When a Cl substitutional on S in LaSAt (R-3m) (1 out of 8) is calculated with r²SCAN+D3(BJ), the a-axis lattice constant is 4.749 Å, the c-axis length is 33.81 Å, the doped-site bond distance d_avg, averaged over the 4 nearest neighbours is 3.009 Å and the volume change per atom is 0.494 %.
When Li2ZnSiSeSTe2 (P1) is calculated with hybrid DFT (HSE06), the cell volume per atom is 24.4 Å³/atom.
We ran DFT-LDA on a Re substitutional on Si (4-fold site) in BaSi4O9 (P-6c2) (1 out of 8) (remark: doubtful: it includes the strain energy of another functional's geometry) and found that its substitution energy E_sub is 6.77 eV.
We ran DFT (r2SCAN) on LaN2 (C2/c) and found that its density of states within about 0.2 eV of the Fermi energy is 0.516 states/eV per atom.
When an Y substitutional on Sm in SmSeO3Cl (Pnma) (1 out of 4) is calculated with DFT (PBEsol), the a-axis lattice constant is 7.206 Å, the length of lattice vector b is 7.056 Å, the c-axis length is 8.896 Å, the doped-site bond distance d_avg, averaged over the 5 nearest neighbours is 2.301 Å and the volume change per atom is -1.202 %.
We ran BEEF-vdW on NbW6Mo5 (Immm) and found that its density of states within about 0.4 eV of the Fermi energy is 0.496 states/eV per atom.
When a Bi substitutional on Si (next to 5 Ir and 4 Ta) in TaIrSi (P21/m) (1 out of 12) is calculated with HSE12s, the density of states within about 0.4 eV of the Fermi energy is 0.257 states/eV per atom.
We ran AM05 on Ag3Sn (P63/mmc) and found that its density of states within about 0.4 eV of the Fermi energy is 0.266 states/eV per atom.
We ran DFT (PBEsol) on a vanadium substitutional on Fe in Fe3Te8 (R-3) (1 out of 9) and found that its density of states within about 0.4 eV of the Fermi energy is 0.732 states/eV per atom, its spin polarisation of the electronic states near the Fermi level is -19.85 %, its total spin moment per cell is 5.959 μB and its maximum local spin moment is 1.711 μB.
We ran DFT (r2SCAN) on BaO (P42/mnm) and found that its a-axis lattice constant is 6.979 Å and its c-axis length is 4.447 Å.
We ran hybrid DFT (HSE06) on the (100) surface of Nb2WSi2 (P4/mbm) (13.1 Å film) and found that its WF is 4.49 eV.
We ran DFT-LDA on the PtAu3(100) surface (I4/mmm) (slab thickness = 10.3 Å) and found that its WF is 5.70 eV.
When a neutral missing Al atom (site 1 of 4) in GaAlP2 (C2) (32-atom supercell, referenced to the pure elements) is calculated with r²SCAN+D3(BJ), the ΔE_f is 5.35 eV.
We ran DFT (PBEsol) on the SiSn(001) surface (P4322) (film thickness: 7.4 Å, termination: H) and found that its valence band maximum below the vacuum level is 5.27 eV.
When CdGaNO (Pca21) is calculated with HISS, the m_e* is 0.23 m_0.
When Y2InP (R-3m) is calculated with HISS, the calculated E_g is 0.00 eV.